Task: estimate the DFT-PBEsol result for Sb2AsTe in P2/m (P2/m order with 67% unlike pairs).
Answer: density 6.786 g/cm³ and mean distance to the nearest neighbour 3.011 Å

Q: What does DFT-r2SCAN give for hexagonal Pb₂Al₆Mn in P6̄2m?
A: The density is 5.886 g/cm³, the mean distance to the nearest neighbour is 2.561 Å, the lattice constant a is 7.351 Å, the lattice constant c is 3.805 Å and the mean distance from the Pb site to its 9 nearest neighbours is 3.065 Å.

Q: What does r2SCAN+D3(BJ) give for monoclinic Ag₂As₂SeS in Pc?
A: The density is 6.336 g/cm³, the mean distance to the nearest neighbour is 2.381 Å, the lattice constant a is 6.242 Å, the lattice constant b is 6.387 Å, the lattice constant c is 6.267 Å and the β of the conventional cell is 90.15 °.

Q: What does rev-vdW-DF2 give for trigonal Ga₂FeS₄ in P3̄m1 (alternating spin-up and spin-down (101̄0) planes)?
A: The density is 3.870 g/cm³ and the mean distance to the nearest neighbour is 2.293 Å.

Task: estimate the DFT-r2SCAN result for cubic Cd₂Si in Fm3̄m.
Answer: density 6.345 g/cm³, mean distance to the nearest neighbour 2.780 Å, lattice constant a 6.421 Å and mean distance from the Cd site to its 4 nearest neighbours 2.780 Å

Task: estimate the r2SCAN+rVV10 result for trigonal SnZrMoSe₆ in P312.
Answer: density 5.880 g/cm³, mean distance to the nearest neighbour 2.596 Å, lattice constant a 6.569 Å, lattice constant c 5.892 Å and mean distance from the Mo site to its 6 nearest neighbours 2.559 Å

Task: estimate the DFT-r2SCAN result for rhombohedral Al₂CS in R3̄m.
Answer: density 3.392 g/cm³, mean distance to the nearest neighbour 2.207 Å, lattice constant a 3.187 Å, lattice constant c 16.36 Å and mean distance from the Al site to its 6 nearest neighbours 2.307 Å

Q: What does DFT-PBEsol give for orthorhombic TlAlIn₆La₈ in Fmm2?
A: The density is 6.741 g/cm³, the mean distance to the nearest neighbour is 3.093 Å, the lattice constant a is 8.981 Å, the lattice constant b is 9.398 Å, the lattice constant c is 23.72 Å and the mean distance from the In site to its 2 nearest neighbours is 2.888 Å.

Task: estimate the DFT-PBEsol result for monoclinic Al₂Li₂GeO₆ in C2/m.
Answer: density 3.925 g/cm³, mean distance to the nearest neighbour 1.932 Å, lattice constant a 4.891 Å, lattice constant b 8.456 Å, lattice constant c 5.092 Å and β of the conventional cell 108.2 °

Q: What does DFT-r2SCAN give for tetragonal Cu₂Y₂Sr₃O₅Se₂ in I4/mmm?
A: The density is 5.356 g/cm³, the mean distance to the nearest neighbour is 2.396 Å, the lattice constant a is 4.312 Å, the lattice constant c is 26.87 Å and the mean distance from the Y site to its 5 nearest neighbours is 2.171 Å.

Task: estimate the DFT-r2SCAN result for monoclinic SnHfO₄ in C2/m.
Answer: density 7.017 g/cm³, mean distance to the nearest neighbour 1.986 Å, lattice constant a 13.03 Å, lattice constant b 3.961 Å, lattice constant c 6.934 Å and β of the conventional cell 107.2 °

Task: estimate the DFT-r2SCAN result for orthorhombic CuCaP in Amm2.
Answer: density 4.021 g/cm³, mean distance to the nearest neighbour 2.547 Å, lattice constant a 4.088 Å, lattice constant b 3.960 Å, lattice constant c 6.868 Å and mean distance from the Cu site to its 3 nearest neighbours 2.288 Å